Computed values

formula & space group & case & method & remark & result \\
\hline
Nb2 Ta3 Ti1 & Cmmm & face: (1 1 0) & DFT-PBEsol & - & mean surface energy of the equilibrium shape 2.43 J/m²; flatness of the equilibrium shape 1.01; elongation of the equilibrium shape 1; sphericity of the equilibrium shape 0.96; formation energy of a 5 nm particle 0.360 eV per atom; share of the equilibrium shape on {110} 7 % \\
Co1 Mn1 & Pm$\bar{3}$m & - & DFT-r2SCAN & - & mean surface energy of the equilibrium shape 2.395 J/m²; flatness of the equilibrium shape 1; elongation of the equilibrium shape 1; sphericity of the equilibrium shape 0.97; formation energy of a 5 nm particle 0.093 eV per atom \\
As1 S3 Sc6 & C2/m & - & DFT-r2SCAN & - & mean surface energy of the equilibrium shape 0.78 J/m²; share of the equilibrium shape on its main form of face 67 %; flatness of the equilibrium shape 1.003; elongation of the equilibrium shape 1.02; sphericity of the equilibrium shape 0.81; formation energy of a 5 nm particle -1.411 eV per atom \\
Cu1 Ge3 V12 & Pmmm & - & DFT-PBEsol & - & mean surface energy of the equilibrium shape 2.53 J/m²; flatness of the equilibrium shape 1.003; elongation of the equilibrium shape 1; sphericity of the equilibrium shape 0.97; formation energy of a 5 nm particle -0.014 eV per atom \\
C1 Fe1 La2 & Immm & - & DFT-r2SCAN & - & mean surface energy of the equilibrium shape 0.75 J/m²; share of the equilibrium shape on its main form of face 48 %; flatness of the equilibrium shape 2.45; elongation of the equilibrium shape 1.2; sphericity of the equilibrium shape 0.80; formation energy of a 5 nm particle 0.025 eV per atom \\
Hf2 Mg1 Ni9 & R$\bar{3}$m & - & DFT-r2SCAN & - & mean surface energy of the equilibrium shape 2.25 J/m²; share of the equilibrium shape on its main form of face 22 %; flatness of the equilibrium shape 1.03; elongation of the equilibrium shape 1; sphericity of the equilibrium shape 0.96; formation energy of a 5 nm particle -0.100 eV per atom \\
MnBO3 & C2/c & - & DFT-r2SCAN & - & mean surface energy of the equilibrium shape 0.69 J/m²; share of the equilibrium shape on its main form of face 71 %; flatness of the equilibrium shape 1.43; elongation of the equilibrium shape 1.3; sphericity of the equilibrium shape 0.789; formation energy of a 5 nm particle -2.258 eV per atom \\
ordered Mg$_{0.75}$Zn$_{0.25}$Te & I$\bar{4}$2m & - & r2SCAN+rVV10 & - & mean surface energy of the equilibrium shape 0.457 J/m²; share of the equilibrium shape on its main form of face 67 %; flatness of the equilibrium shape 1; elongation of the equilibrium shape 1; sphericity of the equilibrium shape 0.90; formation energy of a 5 nm particle -0.772 eV per atom \\
Ga1 Si1 Ta4 & P4/nbm & - & DFT-r2SCAN & - & mean surface energy of the equilibrium shape 2.63 J/m²; flatness of the equilibrium shape 1.122; elongation of the equilibrium shape 1; sphericity of the equilibrium shape 0.96; formation energy of a 5 nm particle -0.119 eV per atom \\
MAX-phase Zr$_2$InN & - & - & DFT-PBEsol & - & mean surface energy of the equilibrium shape 1.73 J/m²; share of the equilibrium shape on its main form of face 44.8 %; flatness of the equilibrium shape 1; elongation of the equilibrium shape 1.2; sphericity of the equilibrium shape 0.93; formation energy of a 5 nm particle -0.985 eV per atom \\
C1 Ga2 Mo2 & P6$_3$/mmc & - & DFT-PBEsol & - & mean surface energy of the equilibrium shape 1.83 J/m²; share of the equilibrium shape on its main form of face 42 %; flatness of the equilibrium shape 1; elongation of the equilibrium shape 1.09; sphericity of the equilibrium shape 0.90; formation energy of a 5 nm particle 0.017 eV per atom \\
CaScBi & I4/mmm & - & DFT-r2SCAN & - & mean surface energy of the equilibrium shape 0.61 J/m²; share of the equilibrium shape on its main form of face 54 %; flatness of the equilibrium shape 1.6; elongation of the equilibrium shape 1; sphericity of the equilibrium shape 0.87; formation energy of a 5 nm particle -0.674 eV per atom \\
Ge1 S3 Sc4 & C2/m & - & r2SCAN+rVV10 & - & mean surface energy of the equilibrium shape 0.861 J/m²; flatness of the equilibrium shape 1; elongation of the equilibrium shape 1.04; sphericity of the equilibrium shape 0.81; formation energy of a 5 nm particle -1.734 eV per atom \\
Nb4 O5 & Cmmm & - & r2SCAN+rVV10 & - & mean surface energy of the equilibrium shape 1.463 J/m²; share of the equilibrium shape on its main form of face 48 %; flatness of the equilibrium shape 1.82; elongation of the equilibrium shape 1.18; sphericity of the equilibrium shape 0.81; formation energy of a 5 nm particle -2.271 eV per atom \\
CdSiP$_2$ (cadmium silicon phosphide) & P$\bar{4}$m2 & face: (0 0 1) & r2SCAN+rVV10 & - & mean surface energy of the equilibrium shape 0.80 J/m²; share of the equilibrium shape on its main form of face 61 %; flatness of the equilibrium shape 1; elongation of the equilibrium shape 1.08; sphericity of the equilibrium shape 0.93; formation energy of a 5 nm particle -0.040 eV per atom \\
Ca2 Cu2 Mg1 & P4/mbm & - & r2SCAN+rVV10 & - & mean surface energy of the equilibrium shape 0.879 J/m²; share of the equilibrium shape on its main form of face 38 %; flatness of the equilibrium shape 1; elongation of the equilibrium shape 1; sphericity of the equilibrium shape 0.96; formation energy of a 5 nm particle 0.089 eV per atom \\
Ti3NbIr2 & Pmmm & - & DFT-r2SCAN & - & mean surface energy of the equilibrium shape 2.21 J/m²; share of the equilibrium shape on its main form of face 29.2 %; flatness of the equilibrium shape 1.03; elongation of the equilibrium shape 1.06; sphericity of the equilibrium shape 0.94; formation energy of a 5 nm particle -0.399 eV per atom \\
Sc2NiGe & P21/m & - & r2SCAN+rVV10 & - & mean surface energy of the equilibrium shape 1.443 J/m²; share of the equilibrium shape on its main form of face 29 %; flatness of the equilibrium shape 1.03; elongation of the equilibrium shape 1.09; sphericity of the equilibrium shape 0.91; formation energy of a 5 nm particle -0.410 eV per atom \\
Cu3 O6 Sc1 & C2/m & - & DFT-r2SCAN & - & mean surface energy of the equilibrium shape 0.568 J/m²; share of the equilibrium shape on its main form of face 56 %; flatness of the equilibrium shape 2.58; elongation of the equilibrium shape 1.12; sphericity of the equilibrium shape 0.73; formation energy of a 5 nm particle -1.236 eV per atom \\
In1 O4 W1 & P$\bar{1}$ & - & r2SCAN+rVV10 & - & mean surface energy of the equilibrium shape 0.427 J/m²; share of the equilibrium shape on its main form of face 49 %; flatness of the equilibrium shape 2.04; elongation of the equilibrium shape 1.05; sphericity of the equilibrium shape 0.78; formation energy of a 5 nm particle -2.040 eV per atom \\
N3 Y4 & C2/m & - & DFT-r2SCAN & - & mean surface energy of the equilibrium shape 1.087 J/m²; share of the equilibrium shape on its main form of face 61 %; flatness of the equilibrium shape 1.04; elongation of the equilibrium shape 1.01; sphericity of the equilibrium shape 0.83; formation energy of a 5 nm particle -1.477 eV per atom \\
Sn1 Ta1 Ti2 & Fm$\bar{3}$m & - & DFT-r2SCAN & - & mean surface energy of the equilibrium shape 1.88 J/m²; flatness of the equilibrium shape 1; elongation of the equilibrium shape 1; sphericity of the equilibrium shape 0.96; formation energy of a 5 nm particle 0.047 eV per atom \\
Sb2 Sc3 Se1 & P$\bar{3}$m1 & - & r2SCAN+rVV10 & - & mean surface energy of the equilibrium shape 0.70 J/m²; share of the equilibrium shape on its main form of face 97 %; flatness of the equilibrium shape 1; elongation of the equilibrium shape 1; sphericity of the equilibrium shape 0.81; formation energy of a 5 nm particle -1.211 eV per atom \\
YTa3N6 & P21/m & - & DFT-r2SCAN & with most of the surface rearranged & mean surface energy of the equilibrium shape 1.328 J/m²; share of the equilibrium shape on its main form of face 25 %; flatness of the equilibrium shape 1.45; elongation of the equilibrium shape 1.09; sphericity of the equilibrium shape 0.91; formation energy of a 5 nm particle -1.167 eV per atom \\